First-principles data

MoW2Si6 [C2/m, #12] (-0.75% isotropic strain within the (001) plane) was studied in DFT-PBEsol, where its longest distance from Mo to its first shell of neighbours equals 2.604 Å and its strain normal to the (001) plane equals 0.370 %. Within EAM (force field), Cu5Ni3 [Cm, #8] (+1.5% isotropic strain within the (001) plane) is found to have an energy relative to the unstrained cell of 3.004 meV/atom and a mean in-plane stress, positive in tension of 2.636 GPa. Cd2MgTeO6 [Fm-3m, #225] was studied in DFT-PBEsol (remark: doubtful), where its density of states within about 0.2 eV of the Fermi level equals 0.019 states/eV per atom. Within hybrid DFT (HSE06), FeBiLaScO6 [R3, #146] is found to have a calculated band gap of 3.36 eV. WSnO4 [Pnna] (-1% biaxial strain in the (100) plane) was studied in PET-OMAD-S (machine-learned potential), where its energy relative to the unstrained cell equals 1.348 meV/atom and its mean in-plane stress, positive in tension equals -1.680 GPa. 2H-silicon carbide [P6_3mc, #186] ((10-10) biaxial strain, ε_∥ = +2.4%, ε_⊥ = 0) was studied in DFT-PBE, where its mean electron mass equals 0.37 electron masses. Experimentally, unstrained SiC (phase not stated) has an electron mass of 0.6 m_e. InGa7P5As3 [Cm] (+1% uniaxial strain along [010]) was studied in DFT-PBE, where its volume equals 22.7 Å³ per atom. palladium(II) selenide [P4_2/m, #84] (+3% isotropic strain within the (001) plane) was studied in DFT-PBE, where its calculated band gap equals 0.00 eV. As measured, unstrained PdSe (P42/m) has a band gap of 0.2 eV (thermal gap). Within DFT (LDA), FeSe2 [Pa-3] (remark: doubtful: it includes the strain energy of another functional's geometry) is found to have an energy relative to the Pnnm structure of 17.82 meV/atom. Within DFT-PBEsol, AgNa3O3 [P4_2/mnm, #136] (remark: doubtful) is found to have a mean electron mass of 2.53 electron masses. Ge2N2O [Cmc2_1, #36] (ε = +3% along [010], all other strain components zero) was studied in DFT-PBEsol, where its mean distance to the nearest neighbour equals 1.806 Å, its shortest distance from N to its first shell of neighbours equals 1.840 Å and its longest distance from N to its first shell of neighbours equals 1.858 Å. SnBaS2 [P2_1/c, #14] (+3% isotropic strain within the (010) plane) was studied in PET-OMat-S (machine-learned potential), where its energy relative to the unstrained cell equals 11.42 meV/atom and its mean in-plane stress, positive in tension equals 1.791 GPa.